HfTiWC2 (R3m, #160) (using the HfVWC2 cell parameters) was studied in PBE, where its electronic density of states near the Fermi level (within about 0.2 eV) equals 0.313 states/eV per atom.
fcc Pd (-2% biaxial strain parallel to (001)) was studied in PBEsol, where its electronic density of states near the Fermi level (within about 0.2 eV) equals 2.068 states/eV per atom, its mean Fermi velocity ⟨vF⟩ equals 3.035 10⁵ m/s, its directionally averaged bare plasma frequency equals 7.640 eV, its ħω_p,ab equals 7.682 eV, its ħω_p,c equals 7.556 eV and its mean ρ0 × λ over crystal directions equals 3.905 10⁻¹⁶ Ω m². When unstrained Pd (Fm-3m) is measured, the plasma energy is 6.5 eV (crystalline, Drude range up to 0.16 eV, damping 0.16 eV, optical) and the plasma energy is 5.67 eV (from infrared Drude fit, optical).
Within PBEsol, TiRuAgCu (I-4m2, #119) (remark: doubtful) is found to have an electronic density of states near the Fermi level (within about 0.2 eV) of 0.381 states/eV per atom.
AlB2-type VB2 (P6/mmm) (+4.5% shear strain between [0001] and [11-20]) was studied in PBEsol, where its electronic density of states near the Fermi level (within about 0.2 eV) equals 0.391 states/eV per atom, its mean Fermi velocity ⟨vF⟩ equals 5.020 10⁵ m/s, its directionally averaged bare plasma frequency equals 6.149 eV, its mean ρ0 × λ over crystal directions equals 7.125 10⁻¹⁶ Ω m², its E_strain equals 11.69 meV atom⁻¹ and its σ_shear equals 10.92 GPa.
Within PBE+rVV10L, InP3 (R-3m) is found to have an electronic density of states near the Fermi level (within about 0.2 eV) of 0.130 states/eV per atom.
Within rVV10, B2 ScMg (Pm-3m) is found to have an electronic density of states near the Fermi level (within about 0.2 eV) of 1.232 states/eV per atom, a mean Fermi velocity ⟨vF⟩ of 3.073 10⁵ m/s, a directionally averaged bare plasma frequency of 4.255 eV and a mean ρ0 × λ over crystal directions of 10.04 10⁻¹⁶ Ω m².
Within r2SCAN, LaSe (Fm-3m, #225) (using the LaTe cell parameters) is found to have an electronic density of states near the Fermi level (within about 0.2 eV) of 0.801 states/eV per atom, a mean Fermi velocity ⟨vF⟩ of 5.397 10⁵ m/s, a directionally averaged bare plasma frequency of 4.579 eV and a mean ρ0 × λ over crystal directions of 13.74 10⁻¹⁶ Ω m².
Within PBEsol, B2 LiMg is found to have an electronic density of states near the Fermi level (within about 0.2 eV) of 0.414 states/eV per atom, a mean Fermi velocity ⟨vF⟩ of 9.164 10⁵ m/s, a Voigt–Reuss–Hill shear modulus of 17.40 GPa, a Young's modulus (Voigt–Reuss–Hill average) of 42.83 GPa, an elastic tensor component C11 of 36.98 GPa and an elastic tensor component C12 of 21.28 GPa.